Relaxed structures from a DFT study of a Si dangling bond (backed by two O and one Ge) near the interface of SiO2 on Ge(001)

They can include metastable forms and reference structures, such as a clean host or a free molecule. Learned potentials proposed many of the starting structures, and made any amorphous part.

A reaction's end (Ge96H6NO71Si30, net moment 1 μB), relaxed in r2SCAN:
204
Lattice="11.3532 0 0 0 11.3532 0 -0.0758 -0.4005 28.642" pbc="T T T"
O 11.309 5.795 0.33
O 5.728 11.193 0.385
Ge 6.954 6.859 0.81
Ge 9.832 10.183 0.802
Ge 10.311 4.422 0.889
Ge 3.661 3.715 1.022
Ge 6.722 1.142 1.075
Ge 2.017 1.866 1.082
Ge 4.546 10.07 1.073
Ge 1.158 6.808 1.175
Ge 8.461 5.479 2.165
Ge 11.202 8.585 2.214
Ge 0.086 2.772 2.297
Ge 5.682 8.349 2.324
Ge 2.878 -0.028 2.369
Ge 8.442 0.007 2.38
Ge 5.471 2.762 2.359
Ge 2.731 5.469 2.442
Ge 9.831 7.028 3.618
Ge 9.939 1.397 3.718
Ge 7.042 4.137 3.671
Ge 4.211 6.96 3.723
Ge 1.362 9.882 3.673
Ge 7.114 9.785 3.755
Ge 4.246 1.297 3.887
Ge 1.349 4.125 3.905
Ge 8.459 2.75 5.125
Ge 5.642 5.55 5.127
Ge 11.241 5.619 5.136
Ge 2.755 8.404 5.087
Ge 11.314 11.269 5.13
Ge 8.492 8.368 5.167
Ge 5.673 11.193 5.195
Ge 2.794 2.699 5.263
Ge 1.35 1.289 6.617
Ge 7.086 1.298 6.576
Ge 4.239 4.147 6.597
Ge 9.846 4.188 6.563
Ge 1.353 7.002 6.558
Ge 7.04 6.967 6.567
Ge 4.18 9.793 6.553
Ge 9.913 9.817 6.557
Ge 5.637 2.698 7.993
Ge 11.273 2.745 7.962
Ge 2.772 5.556 7.965
Ge 8.438 5.561 8.008
Ge 5.598 8.371 7.958
Ge 11.299 8.398 8.002
Ge 2.769 11.204 7.992
Ge 8.477 11.212 7.975
Ge 4.2 1.27 9.401
Ge 9.881 1.306 9.371
Ge 1.362 4.129 9.399
Ge 7.044 4.124 9.423
Ge 4.196 6.962 9.391
Ge 9.868 6.973 9.428
Ge 1.357 9.811 9.433
Ge 7.02 9.791 9.372
Ge 11.275 -0.091 10.806
Ge 2.766 2.674 10.812
Ge 8.461 2.676 10.804
Ge 5.599 5.532 10.814
Ge 11.292 5.528 10.821
Ge 2.793 8.38 10.804
Ge 8.412 8.387 10.817
Ge 5.603 11.184 10.807
Ge 7.041 1.24 12.204
Ge 4.205 4.084 12.22
Ge 9.892 4.063 12.229
Ge 1.38 6.971 12.202
Ge 9.814 9.869 12.194
Ge 1.348 1.279 12.274
Ge 6.994 6.966 12.251
Ge 4.19 9.781 12.261
Ge 11.287 8.474 13.504
Ge 5.641 2.633 13.612
Ge 2.793 5.512 13.604
Ge 8.433 5.485 13.566
Ge 2.735 -0.187 13.679
Ge 8.393 -0.14 13.711
Ge 11.278 2.66 13.724
Ge 5.56 8.357 13.72
Ge 9.911 6.965 14.807
Ge 4.172 1.251 15.037
Ge 7.074 4.046 15.016
Ge 1.327 4.189 15.073
Ge 4.128 6.93 15.129
Ge 1.337 9.731 15.116
Ge 9.837 1.241 15.173
Ge 6.969 9.77 15.162
Ge 0.363 6.157 16.204
Ge 3.036 2.98 16.302
Ge 8.689 8.428 16.275
Ge 8.789 3.034 16.44
Ge 5.475 5.276 16.353
Ge 2.216 7.826 16.366
Ge 5.518 -0.125 16.531
Ge 11 10.869 16.5
H 9.87 4.101 16.604
O 4.217 4.16 16.914
O 9.954 9.496 16.874
O 6.595 0.991 17.394
O 6.426 5.651 17.828
O 10.849 6.032 17.77
O 8.258 7.61 17.779
H 2.492 8.161 17.83
O 4.576 10.425 17.837
O 2.456 2.307 17.853
O 8.378 2.687 18.145
O 5.691 8.073 18.131
O 11.297 -0.041 18.208
Si 6.919 7.057 18.465
Si 7.037 1.932 18.631
O 1.253 4.471 18.76
Si 5.156 9.371 18.922
O 5.899 2.997 19.023
Si 2.234 3.252 19.135
Si 0.14 5.559 19.165
O 8.943 10.572 19.33
Si 10.549 10.715 19.513
O 3.572 3.944 19.695
O 6.395 9.979 19.741
O 0.819 6.838 19.903
O 11.057 9.23 19.907
O 7.27 1.086 19.986
O 4.04 8.874 19.969
O 10.377 4.887 20.109
O 7.246 7.007 20.078
Si 5.078 3.732 20.173
Si 7.626 10.885 20.199
O 1.642 2.376 20.364
O 5.594 5.195 20.559
O 10.85 0.357 20.757
Si 0.499 8.161 20.772
O 9.536 2.606 21.223
Si 6.886 5.884 21.193
Si 9.568 4.22 21.32
O 8.071 4.798 21.327
O 1.858 8.85 21.337
Si 3.402 8.376 21.351
O 3.382 6.753 21.486
O 5.107 2.923 21.582
O 7.87 10.608 21.77
Si 10.447 1.429 21.881
Si 1.631 2.874 21.905
O 1.688 4.523 21.853
O 11.065 7.654 22.112
Si 2.693 5.66 22.471
O 0.362 2.152 22.571
O 4.2 9.058 22.59
O 10.327 4.582 22.718
O 6.522 6.431 22.697
O 2.881 2.408 22.804
Si 4.262 3.238 22.926
Si 8.197 0.037 23.14
O 9.685 0.642 23.079
O 3.894 4.809 23.161
O 7.196 1.279 23.387
O 1.787 6.543 23.495
O 4.888 0.119 23.571
Si 0.391 7.365 23.552
Si 4.371 9.983 23.901
Si 5.826 1.254 24.236
O 5.116 2.697 24.167
Si 9.928 5.099 24.178
O 8.348 5.333 24.165
Si 7.077 6.303 24.221
O 0.622 8.786 24.287
O 7.997 10.322 24.341
O 10.688 6.516 24.45
O 2.923 10.161 24.591
O 7.597 7.767 24.697
O 5.508 9.342 24.883
Si 7.102 9.245 25.137
Si 1.667 9.473 25.306
O 10.258 4.112 25.414
O 6.141 5.693 25.413
O 6.145 0.968 25.804
H 9.604 7.596 25.807
O 8.35 2.405 26.068
O 0.782 10.523 26.185
O 2.238 8.309 26.269
H 10.499 8.871 26.294
Si 9.241 3.655 26.6
N 9.922 8.099 26.643
O 7.527 9.408 26.707
Si 6.93 2.013 26.769
Si 6.561 4.939 26.817
O 6.057 3.394 26.852
O 8.199 4.886 26.927
H 10.536 7.449 27.141
Si 8.535 8.697 27.743
Si 0.8 10.854 27.792
Si 2.477 8.37 27.869
O 10 3.243 27.95
O 1.647 0.843 28.051
O 5.953 5.687 28.124
O 7.28 1.422 28.212
H 3.932 3.683 28.23
O 3.972 8.846 28.209
O 2.088 6.931 28.445
O 8.01 7.352 28.386
O 10.688 -0.369 28.451
O 1.458 9.51 28.468

A reaction's end (Ge96H6NO71Si30, net moment 1 μB), relaxed in r2SCAN:
204
Lattice="11.3532 0 0 0 11.3532 0 -0.0758 -0.4005 28.642" pbc="T T T"
O 7.798 7.983 0.142
O 11.168 5.827 0.378
O 5.641 11.151 0.391
Ge 9.842 10.121 0.744
Ge 10.202 4.407 0.911
Ge 6.684 6.767 0.855
Ge 6.655 1.09 1.07
Ge 1.95 1.844 1.098
Ge 3.61 3.678 1.054
Ge 4.47 10.024 1.102
Ge 1.091 6.785 1.197
Ge 8.345 5.474 2.156
Ge 11.166 8.574 2.24
Ge 0.019 2.766 2.307
Ge 8.401 11.283 2.321
Ge 5.426 2.722 2.375
Ge 5.55 8.31 2.404
Ge 2.819 11.308 2.387
Ge 2.67 5.44 2.453
Ge 9.754 7.01 3.607
Ge 9.86 1.355 3.687
Ge 6.982 4.109 3.684
Ge 7.051 9.756 3.748
Ge 1.313 9.867 3.701
Ge 4.097 6.935 3.786
Ge 4.19 1.274 3.903
Ge 1.283 4.109 3.918
Ge 8.424 2.738 5.125
Ge 5.598 5.544 5.142
Ge 11.201 5.639 5.131
Ge 2.696 8.409 5.145
Ge 11.269 11.28 5.132
Ge 8.452 8.373 5.163
Ge 5.651 11.199 5.197
Ge 2.757 2.703 5.268
Ge 1.315 1.296 6.619
Ge 7.048 1.299 6.588
Ge 4.202 4.146 6.609
Ge 9.817 4.189 6.551
Ge 1.296 6.997 6.592
Ge 7.008 6.971 6.566
Ge 4.159 9.801 6.564
Ge 9.873 9.821 6.557
Ge 8.468 -0.112 7.982
Ge 5.63 2.728 8.004
Ge 11.264 2.776 7.96
Ge 2.769 5.586 7.979
Ge 8.426 5.578 8.001
Ge 5.592 8.391 7.964
Ge 11.277 8.432 8.017
Ge 2.759 11.231 7.993
Ge 4.192 1.296 9.402
Ge 9.879 1.338 9.371
Ge 1.357 4.155 9.4
Ge 7.038 4.151 9.428
Ge 4.196 6.988 9.403
Ge 9.851 6.996 9.427
Ge 1.35 9.841 9.437
Ge 7.016 9.814 9.374
Ge 5.616 -0.128 10.805
Ge 11.293 -0.037 10.808
Ge 2.782 2.722 10.816
Ge 8.477 2.723 10.803
Ge 5.62 5.578 10.819
Ge 11.306 5.578 10.82
Ge 2.806 8.428 10.802
Ge 8.426 8.434 10.825
Ge 7.062 1.281 12.195
Ge 4.224 4.127 12.219
Ge 9.909 4.11 12.226
Ge 1.398 7.021 12.199
Ge 9.834 9.92 12.194
Ge 1.365 1.325 12.278
Ge 7.012 7.006 12.253
Ge 4.204 9.827 12.259
Ge -0.032 8.536 13.501
Ge 5.673 2.679 13.601
Ge 8.468 5.543 13.57
Ge 2.822 5.571 13.594
Ge 2.773 -0.123 13.684
Ge 8.427 -0.076 13.712
Ge 11.313 2.728 13.724
Ge 5.592 8.411 13.709
Ge 9.95 7.025 14.804
Ge 4.218 1.307 15.045
Ge 7.1 4.09 15
Ge 1.366 4.251 15.071
Ge 4.158 6.985 15.116
Ge 1.369 9.796 15.114
Ge 7 9.817 15.142
Ge 9.868 1.313 15.175
Ge 0.406 6.221 16.196
Ge 3.084 3.047 16.294
Ge 5.509 5.329 16.328
Ge 8.736 8.504 16.257
Ge 8.816 3.105 16.443
Ge 2.256 7.892 16.364
Ge 5.563 -0.094 16.528
Ge 11.047 10.954 16.507
H 9.884 4.183 16.62
O 9.994 9.579 16.848
O 4.245 4.237 16.935
O 6.699 0.971 17.377
O 2.478 2.334 17.818
O 6.52 5.701 17.76
O 10.89 6.079 17.759
O 8.308 7.699 17.765
H 2.537 8.223 17.828
O 4.62 10.456 17.835
O 8.397 2.745 18.144
O 5.727 8.102 18.116
O -0.03 0.018 18.226
Si 6.976 7.104 18.427
Si 7.082 1.936 18.615
O 1.321 4.524 18.709
Si 5.193 9.395 18.92
O 5.883 2.946 18.972
Si 2.232 3.26 19.108
Si 0.187 5.582 19.143
O 8.983 10.572 19.337
Si 10.587 10.728 19.518
O 3.575 3.871 19.744
O 6.429 10.003 19.741
O 0.861 6.848 19.901
O 11.12 9.239 19.862
O 7.327 1.105 19.977
O 7.305 7.021 20.035
O 4.083 8.884 19.968
Si 5.111 3.716 20.136
O 10.435 4.872 20.072
Si 7.667 10.901 20.201
O 1.55 2.408 20.305
O 5.635 5.201 20.41
O 10.881 0.325 20.798
Si 0.538 8.177 20.759
Si 6.917 5.861 21.098
O 9.586 2.594 21.192
O 8.103 4.776 21.24
Si 9.605 4.208 21.272
Si 3.438 8.369 21.344
O 1.897 8.856 21.331
O 3.406 6.742 21.457
O 5.228 2.98 21.581
O 1.688 4.528 21.832
O 7.904 10.627 21.772
Si 10.476 1.426 21.895
Si 1.634 2.881 21.854
O 11.081 7.677 22.087
Si 2.7 5.661 22.445
O 0.399 2.15 22.576
O 6.511 6.375 22.596
O 4.237 9.02 22.598
O 2.938 2.392 22.658
O 10.341 4.578 22.682
Si 4.295 3.241 22.878
O 9.689 0.678 23.1
O 3.895 4.799 23.135
Si 8.211 0.046 23.153
O 7.187 1.269 23.402
O 1.797 6.554 23.463
Si 0.399 7.377 23.53
O 4.882 0.087 23.562
Si 4.387 9.947 23.913
O 5.086 2.672 24.148
Si 9.929 5.102 24.135
O 8.346 5.314 24.099
Si 7.066 6.274 24.114
Si 5.804 1.232 24.228
O 0.62 8.789 24.274
O 8.012 10.319 24.344
O 10.699 6.51 24.416
O 7.582 7.737 24.564
O 2.939 10.107 24.599
O 5.539 9.333 24.897
Si 7.14 9.194 25.096
O 6.113 5.654 25.288
Si 1.654 9.461 25.312
O 10.217 4.124 25.398
O 6.101 0.96 25.803
O 8.294 2.409 26.068
H 10.055 7.572 26.057
O 0.815 10.549 26.178
O 2.205 8.284 26.275
Si 9.193 3.656 26.572
Si 6.484 4.95 26.722
O 7.615 9.24 26.657
Si 6.872 2.01 26.767
O 6.013 3.403 26.828
H 9.034 6.478 26.759
O 8.142 4.916 26.868
N 9.614 7.32 26.944
H 10.342 6.964 27.577
Si 8.497 8.537 27.801
Si 0.784 10.841 27.782
O 9.931 3.277 27.939
Si 2.414 8.327 27.875
O 5.87 5.79 27.951
O 1.623 0.835 28.062
O 7.191 1.424 28.216
H 3.887 3.656 28.265
O 3.915 8.753 28.26
O 1.97 6.892 28.427
O 10.684 -0.373 28.475
O 1.428 9.496 28.471

A reaction's end (Ge96H6NO71Si30, net moment 1 μB), relaxed in r2SCAN under constraints:
204
Lattice="11.3532 0 0 0 11.3532 0 -0.0758 -0.4005 28.642" pbc="T T T"
O 8.007 8.061 0.271
O 11.242 5.773 0.378
O 5.634 11.195 0.399
Ge 9.768 10.144 0.612
Ge 10.261 4.374 0.894
Ge 6.873 6.841 0.886
Ge 6.674 1.108 1.079
Ge 1.987 1.839 1.11
Ge 3.623 3.694 1.07
Ge 4.495 10.027 1.079
Ge 1.092 6.817 1.192
Ge 8.412 5.439 2.184
Ge 11.124 8.618 2.168
Ge 0.044 2.739 2.315
Ge 8.428 11.28 2.297
Ge 5.434 2.724 2.386
Ge 5.589 8.306 2.38
Ge 2.837 11.286 2.388
Ge 2.664 5.461 2.453
Ge 9.803 7.024 3.593
Ge 9.867 1.34 3.683
Ge 6.997 4.103 3.688
Ge 1.302 9.84 3.668
Ge 7.075 9.769 3.728
Ge 4.127 6.933 3.764
Ge 4.201 1.264 3.901
Ge 1.297 4.107 3.912
Ge 8.434 2.723 5.124
Ge 5.607 5.539 5.138
Ge 11.197 5.62 5.131
Ge 2.702 8.402 5.118
Ge 8.457 8.358 5.146
Ge 11.275 11.258 5.118
Ge 5.653 11.173 5.193
Ge 2.756 2.687 5.265
Ge 9.876 9.805 6.544
Ge 1.31 1.278 6.61
Ge 7.054 1.281 6.574
Ge 4.205 4.133 6.597
Ge 9.814 4.175 6.552
Ge 1.307 6.988 6.567
Ge 7.013 6.965 6.558
Ge 4.154 9.784 6.555
Ge 5.621 2.699 7.994
Ge 11.254 2.75 7.958
Ge 2.756 5.561 7.97
Ge 8.416 5.562 7.997
Ge 5.582 8.372 7.958
Ge 11.272 8.407 8.004
Ge 2.748 11.21 7.987
Ge 8.462 11.214 7.975
Ge 4.181 1.273 9.395
Ge 9.866 1.313 9.367
Ge 1.344 4.132 9.394
Ge 7.028 4.129 9.416
Ge 4.182 6.967 9.391
Ge 9.845 6.975 9.418
Ge 1.34 9.818 9.427
Ge 7.004 9.794 9.367
Ge 11.273 -0.071 10.805
Ge 2.763 2.693 10.809
Ge 8.456 2.694 10.8
Ge 5.595 5.545 10.811
Ge 11.288 5.55 10.817
Ge 2.786 8.398 10.8
Ge 8.41 8.407 10.815
Ge 5.599 11.2 10.802
Ge 7.04 1.256 12.196
Ge 4.201 4.099 12.215
Ge 9.888 4.085 12.22
Ge 1.376 6.993 12.198
Ge 6.993 6.98 12.239
Ge 9.813 9.889 12.19
Ge 1.346 1.297 12.269
Ge 4.185 9.801 12.253
Ge 11.291 8.502 13.503
Ge 5.645 2.651 13.603
Ge 2.797 5.54 13.594
Ge 8.442 5.516 13.564
Ge 2.746 -0.156 13.681
Ge 8.404 -0.109 13.709
Ge 11.288 2.696 13.718
Ge 5.568 8.381 13.704
Ge 9.92 6.995 14.81
Ge 4.188 1.277 15.043
Ge 7.074 4.069 14.996
Ge 1.339 4.222 15.068
Ge 4.136 6.957 15.112
Ge 1.34 9.765 15.111
Ge 6.977 9.79 15.142
Ge 9.846 1.281 15.169
Ge 0.379 6.192 16.2
Ge 3.05 3.015 16.298
Ge 5.488 5.308 16.334
Ge 8.702 8.47 16.271
Ge 8.794 3.08 16.427
Ge 2.233 7.862 16.358
Ge 5.544 -0.111 16.526
Ge 11.02 10.921 16.509
H 9.869 4.155 16.584
O 9.963 9.55 16.845
O 4.217 4.211 16.91
O 6.671 0.981 17.351
O 2.449 2.325 17.828
O 6.487 5.682 17.769
O 10.867 6.068 17.761
O 8.273 7.673 17.779
H 2.518 8.196 17.819
O 4.612 10.444 17.835
O 8.377 2.736 18.126
O 5.694 8.079 18.13
O -0.032 -0.004 18.215
Si 6.942 7.081 18.453
Si 7.056 1.936 18.602
O 1.291 4.518 18.709
Si 5.19 9.389 18.928
O 5.864 2.95 18.961
Si 2.217 3.266 19.116
Si 0.172 5.59 19.154
O 8.989 10.593 19.342
Si 10.593 10.733 19.529
O 3.567 3.896 19.711
O 6.452 9.989 19.711
O 0.864 6.864 19.881
O 11.114 9.243 19.876
O 7.3 1.103 19.958
O 4.086 8.916 19.991
Si 5.092 3.711 20.135
O 10.421 4.904 20.097
O 7.274 7.005 20.057
Si 7.665 10.907 20.2
O 1.561 2.419 20.326
O 5.622 5.187 20.431
O 10.899 0.344 20.791
Si 0.544 8.18 20.765
Si 6.897 5.847 21.136
O 9.59 2.605 21.169
Si 9.596 4.217 21.291
O 8.089 4.767 21.254
O 1.899 8.869 21.331
Si 3.443 8.392 21.368
O 3.417 6.763 21.455
O 5.184 2.953 21.567
O 1.693 4.552 21.835
O 7.885 10.651 21.772
Si 10.475 1.443 21.888
Si 1.629 2.904 21.875
O 11.1 7.665 22.09
Si 2.715 5.681 22.447
O 0.386 2.173 22.581
O 6.491 6.329 22.639
O 4.234 9.043 22.623
O 2.918 2.413 22.698
O 10.32 4.569 22.704
Si 4.287 3.249 22.885
O 9.68 0.697 23.083
O 3.909 4.814 23.125
Si 8.196 0.079 23.152
O 7.177 1.308 23.392
O 1.83 6.58 23.469
Si 0.42 7.384 23.54
O 4.876 0.115 23.579
Si 4.383 9.974 23.943
O 8.362 5.354 24.145
Si 5.805 1.259 24.241
O 5.091 2.7 24.153
Si 9.938 5.106 24.168
Si 7.081 6.311 24.157
O 0.63 8.805 24.268
O 10.741 6.495 24.416
O 7.992 10.378 24.352
O 7.555 7.816 24.47
O 2.931 10.13 24.617
O 5.531 9.379 24.936
Si 7.141 9.237 25.111
Si 1.645 9.475 25.327
O 10.237 4.102 25.404
O 6.172 5.722 25.384
O 6.101 0.997 25.816
H 10.199 7.601 25.942
O 8.318 2.394 26.086
O 0.825 10.571 26.198
O 2.203 8.293 26.282
Si 9.235 3.631 26.595
H 8.267 7.014 26.699
O 7.641 9.282 26.658
Si 6.881 2.042 26.779
O 6.027 3.441 26.842
Si 6.567 4.974 26.793
N 10.062 7.704 26.942
O 8.196 4.849 26.965
H 10.436 6.884 27.42
Si 8.599 8.378 27.624
Si 0.801 10.856 27.802
O 10.008 3.215 27.942
Si 2.427 8.345 27.877
O 1.668 0.843 28.078
O 5.985 5.791 28.07
O 7.191 1.467 28.239
O 3.937 8.781 28.234
H 3.915 3.659 28.282
O 10.731 -0.312 28.535
O 2.036 6.908 28.467
O 1.458 9.516 28.493

A reaction's end (Ge96H6NO71Si30, net moment 1 μB), relaxed in HSE06:
204
Lattice="11.3532 0 0 0 11.3532 0 -0.0758 -0.4005 28.642" pbc="T T T"
O 7.774 7.997 0.133
O 11.158 5.848 0.396
O 5.624 11.17 0.408
Ge 9.845 10.122 0.742
Ge 6.671 6.773 0.842
Ge 10.2 4.426 0.916
Ge 6.646 1.101 1.07
Ge 1.941 1.852 1.099
Ge 3.605 3.682 1.054
Ge 4.468 10.034 1.113
Ge 1.091 6.798 1.192
Ge 8.339 5.493 2.153
Ge 11.165 8.584 2.243
Ge 0.014 2.78 2.309
Ge 8.398 11.291 2.314
Ge 5.419 2.73 2.38
Ge 2.669 5.45 2.448
Ge 5.553 8.319 2.407
Ge 2.811 11.315 2.388
Ge 9.749 7.019 3.604
Ge 9.853 1.366 3.681
Ge 6.977 4.123 3.679
Ge 7.048 9.768 3.748
Ge 1.307 9.877 3.704
Ge 4.094 6.945 3.783
Ge 4.182 1.283 3.904
Ge 1.281 4.123 3.917
Ge 11.26 -0.062 5.128
Ge 8.417 2.749 5.119
Ge 5.592 5.553 5.137
Ge 11.197 5.653 5.129
Ge 2.69 8.417 5.143
Ge 8.448 8.383 5.161
Ge 5.646 11.209 5.197
Ge 2.75 2.714 5.266
Ge 9.812 4.197 6.543
Ge 1.308 1.304 6.614
Ge 7.041 1.312 6.586
Ge 4.197 4.156 6.606
Ge 1.292 7.006 6.592
Ge 7.002 6.979 6.561
Ge 4.153 9.808 6.559
Ge 9.867 9.831 6.554
Ge 8.459 -0.105 7.977
Ge 5.622 2.737 8.002
Ge 11.255 2.783 7.954
Ge 2.763 5.592 7.976
Ge 8.418 5.583 7.995
Ge 5.584 8.397 7.959
Ge 11.269 8.44 8.013
Ge 2.751 11.236 7.986
Ge 4.183 1.302 9.394
Ge 9.87 1.343 9.366
Ge 1.348 4.16 9.393
Ge 7.03 4.158 9.425
Ge 4.189 6.993 9.399
Ge 9.842 7.002 9.419
Ge 1.341 9.848 9.431
Ge 7.006 9.821 9.367
Ge 5.603 -0.124 10.799
Ge 11.282 -0.034 10.805
Ge 2.77 2.724 10.807
Ge 8.465 2.725 10.798
Ge 5.61 5.582 10.816
Ge 11.294 5.581 10.811
Ge 2.794 8.43 10.794
Ge 8.415 8.438 10.816
Ge 7.05 1.283 12.189
Ge 4.213 4.127 12.21
Ge 9.898 4.114 12.217
Ge 1.385 7.021 12.189
Ge 7.002 7.013 12.246
Ge 9.821 9.921 12.187
Ge 1.356 1.328 12.272
Ge 4.188 9.831 12.252
Ge 11.308 8.533 13.491
Ge 5.656 2.677 13.596
Ge 8.455 5.546 13.559
Ge 2.806 5.568 13.581
Ge 2.755 -0.125 13.681
Ge 8.412 -0.078 13.704
Ge 11.299 2.728 13.713
Ge 5.575 8.413 13.697
Ge 9.94 7.022 14.796
Ge 4.202 1.302 15.042
Ge 7.085 4.095 14.987
Ge 1.353 4.248 15.059
Ge 4.143 6.981 15.096
Ge 1.347 9.792 15.106
Ge 6.979 9.818 15.132
Ge 9.859 1.31 15.161
Ge 0.396 6.214 16.189
Ge 8.714 8.5 16.239
Ge 3.064 3.042 16.289
Ge 5.486 5.328 16.316
Ge 2.244 7.888 16.345
Ge 8.805 3.107 16.417
Ge 5.552 -0.091 16.531
Ge 11.024 10.946 16.5
H 9.878 4.185 16.578
O 9.942 9.6 16.828
O 4.232 4.227 16.903
O 6.687 0.978 17.366
O 8.284 7.67 17.727
O 2.463 2.346 17.817
O 6.471 5.712 17.752
O 10.902 6.065 17.757
H 2.533 8.215 17.809
O 4.622 10.465 17.844
O 8.388 2.749 18.113
O 5.727 8.121 18.117
O -0.043 0.001 18.213
Si 6.957 7.102 18.415
Si 7.087 1.935 18.601
O 1.337 4.537 18.724
Si 5.193 9.405 18.929
O 5.892 2.936 18.983
Si 2.244 3.269 19.113
Si 0.197 5.589 19.146
O 8.991 10.549 19.356
Si 10.591 10.73 19.521
O 3.594 3.876 19.729
O 6.427 10.015 19.748
O 0.858 6.864 19.896
O 11.138 9.255 19.884
O 7.356 1.103 19.954
O 7.297 7.017 20.017
O 4.09 8.886 19.977
Si 5.119 3.707 20.142
O 10.456 4.878 20.082
Si 7.673 10.901 20.203
O 1.577 2.415 20.315
O 5.656 5.183 20.425
O 10.882 0.352 20.779
Si 0.551 8.183 20.769
Si 6.931 5.866 21.093
O 9.592 2.613 21.203
O 8.129 4.801 21.241
Si 9.623 4.224 21.281
O 1.911 8.856 21.337
Si 3.45 8.373 21.356
O 3.415 6.748 21.479
O 5.21 2.969 21.583
O 1.708 4.528 21.841
O 7.896 10.64 21.775
Si 10.482 1.438 21.889
Si 1.646 2.884 21.862
O 11.103 7.68 22.098
Si 2.712 5.661 22.46
O 0.404 2.155 22.571
O 6.531 6.387 22.587
O 4.248 9.028 22.604
O 2.935 2.392 22.682
O 10.353 4.589 22.692
Si 4.293 3.238 22.886
O 9.696 0.68 23.086
O 3.903 4.796 23.145
Si 8.219 0.051 23.153
O 7.199 1.272 23.415
O 1.804 6.545 23.477
Si 0.415 7.379 23.542
O 4.895 0.093 23.564
Si 4.401 9.955 23.916
O 5.095 2.671 24.148
Si 9.938 5.113 24.142
O 8.36 5.332 24.097
Si 7.078 6.286 24.106
Si 5.814 1.236 24.233
O 0.643 8.789 24.281
O 8.027 10.323 24.339
O 10.712 6.516 24.427
O 7.585 7.749 24.553
O 2.955 10.118 24.599
O 5.555 9.347 24.897
Si 7.155 9.203 25.093
O 6.124 5.666 25.275
Si 1.671 9.474 25.313
O 10.215 4.131 25.401
O 6.106 0.97 25.807
O 8.298 2.414 26.083
H 10.056 7.538 26.077
O 0.831 10.563 26.171
O 2.227 8.305 26.278
Si 9.191 3.665 26.575
O 7.639 9.244 26.648
Si 6.484 4.958 26.708
Si 6.87 2.023 26.769
O 6.012 3.415 26.81
H 9.022 6.465 26.789
O 8.139 4.922 26.858
N 9.609 7.301 26.964
H 10.33 6.949 27.605
Si 8.5 8.533 27.8
Si 0.783 10.851 27.773
O 9.924 3.304 27.946
O 5.871 5.789 27.938
Si 2.417 8.342 27.878
O 1.602 0.851 28.067
O 7.169 1.449 28.223
H 3.883 3.661 28.263
O 3.911 8.75 28.286
O 1.952 6.911 28.419
O 10.677 -0.388 28.451
O 1.437 9.516 28.466
